Calculations on the (100) surface of CdHg2Zn2Se5 in Imm2 (6.2 Å film) with SG4 yield an electron affinity of 4.2 eV. With r²SCAN, we obtain for the (112̄0) surface of YScCS in R3m (8.9 Å film) an electron affinity of 3.1 eV. Calculations on a sheet of PbMnBr4 in P2/m (2 layers) with HLE16 yield an electron affinity of 5.4 eV. With DFT-LDA, we obtain for the (112̄0) surface of K₂Pb₂AsSb in P3m1 (8.8 Å film) an electron affinity of 2.7 eV. Calculations on an ultrathin sheet of SiBiTe₃ in P3̄1m (2 layers) with r2SCAN+rVV10 yield an electron affinity of 3.9 eV. Calculations on the (110) surface of V₂Cr₂GaSe₈ in Imm2 (5.0 Å film) with HSEsol (remark: doubtful: this k-mesh is coarse for a metal) yield an electron affinity of 5.2 eV. With r²SCAN, we obtain for the (110) surface of Cs2GeBr6 in Fm-3m (7.5 Å film) an electron affinity of 5.1 eV. Calculations on the (010) surface of Ga₃Al₂N₂Sb₃ in Cm (3.8 Å film) with HSE yield an electron affinity of 3.3 eV.